Task: estimate the B2GP-PLYP-D3(BJ)//ωB97X-D3(BJ) result for the gas-phase reaction e + CrO₂Cl₂ → CrO₂Cl + Cl⁺ + 2e (remark: not checked against measurements; the double hybrid and the other functionals disagree; spin-contaminated).
Answer: thermochemical threshold E_th(0 K) 19.17 eV

Task: estimate the PBE0-D3(BJ)//ωB97X-D3(BJ) result for the gas-phase dissociative electron attachment e⁻ + HNSi → SiN⁻ + H (parent molecule: iminosilylene) (remark: not checked against measurements).
Answer: thermochemical threshold E_th(0 K) 2.56 eV

Q: What does r²SCAN-D4//ωB97X-D3(BJ) give for the gas-phase dissociative ionization e⁻ + Ni(EtCp)(OH) → Ni(EtCp) + OH⁺ + 2 e⁻ (remark: not checked against measurements)?
A: The thermochemical threshold E_th(0 K) is 17.41 eV.

Q: What does B2GP-PLYP-D3(BJ)//ωB97X-D3(BJ) give for the gas-phase dissociative ionization e⁻ + CH2CN → CN⁺ + CH2 + 2 e⁻ (parent molecule: cyanomethyl radical) (remark: not checked against measurements)?
A: The thermochemical threshold E_th(0 K) is 20.01 eV.

Task: estimate the PBE0-D3(BJ)//ωB97X-D3(BJ) result for the gas-phase electron-impact dissociative ionization Zn(NiPr₂) + e⁻ → NiPr₂⁺ (rearranged) + Zn + 2e⁻ (remark: not checked against measurements).
Answer: thermochemical threshold E_th(0 K) 5.63 eV

Q: What does ωB97M-V//ωB97X-D3(BJ) give for e + Ti(OH) → Ti+ + OH- + e (ion-pair production, gas phase) (remark: not checked against measurements; unsure, as CCSD(T) disagrees; a ground state's spin is unsure)?
A: The thermochemical threshold E_th(0 K) is 9.27 eV.

Task: estimate the CCSD(T)//ωB97X-D3(BJ) result for InI⁻ formation by electron attachment to gas-phase InI₂ with loss of a neutral iodine atom (remark: not checked against measurements).
Answer: thermochemical threshold E_th(0 K) 0.22 eV

Q: What does B2GP-PLYP-D3(BJ)//ωB97X-D3(BJ) give for gas-phase TeH⁺ production via e⁻ + TeH(CF₃) → TeH⁺ + CF₃ + 2e⁻ (remark: not checked against measurements)?
A: The thermochemical threshold E_th(0 K) is 11.06 eV.

Q: What does r²SCAN-D4//ωB97X-D3(BJ) give for e + MgBr → Mg+ + Br- + e (ion-pair production, gas phase) (remark: not checked against measurements)?
A: The thermochemical threshold E_th(0 K) is 7.01 eV.

Q: What does PBE0-D3(BJ)//ωB97X-D3(BJ) give for the gas-phase dissociative electron attachment e⁻ + SnMe3Ph → SnMe2Ph + CH3⁻ (remark: not checked against measurements)?
A: The thermochemical threshold E_th(0 K) is 2.93 eV.

Q: What does r²SCAN-D4//ωB97X-D3(BJ) give for the gas-phase dissociative electron attachment e⁻ + InCl(NH3) → In(NH3) + Cl⁻ (remark: not checked against measurements)?
A: The thermochemical threshold E_th(0 K) is 1.01 eV.

Task: estimate the CCSD(T)//ωB97X-D3(BJ) result for the gas-phase ion-pair formation e⁻ + SiMe2Cl2 → SiMeCl2⁺ + CH3⁻ + e⁻ (remark: not checked against measurements).
Answer: thermochemical threshold E_th(0 K) 11.20 eV